First-principles data

According to r2SCAN ΔSCF on r2SCAN+rVV10 geometries, a surface Ni atom (bonded to 4 Si, and to Cl of the adsorbate; 0.1 Å above the adsorbate-free surface's top heavy atom) beside reacted PCl3 (split into Cl2P (on Ni and Si) and Cl (on Si)) on pristine (010) facet of Pnma NiSi (smallest lattice constant b) (adsorption density 0.89 nm⁻²) (remark: its lab check passed, but had no case like this; the thin slab distorts; the surface is metastable, as it has a lower form; its calibration, in a metal, may not carry over; other products may be lower) has a Ni 2p3/2 BE (vs. EF, one-point calibration to experiment) of 852.85 eV.
At the r2SCAN ΔSCF on r2SCAN+rVV10 geometries level, a surface Ni atom (bonded to 6 Al and 4 Ni, and to Al of the adsorbate; 0.2 Å below the adsorbate-free surface's top heavy atom) beside intact adsorbed AlCl3 on clean NiAl(110) surface (adsorption density 1.08 nm⁻²) (remark: its lab check passed, but had no case like this) shows a Ni 2p3/2 BE (vs. EF, one-point calibration to experiment) of 853.25 eV, a ΔEB(Ni 2p3/2) relative to the substrate line of 0.37 eV, an initial-state contribution to the Ni 2p3/2 core-level shift relative to the substrate peak of 0.32 eV and a ΔBE_final(Ni 2p3/2) vs. substrate peak of 0.05 eV.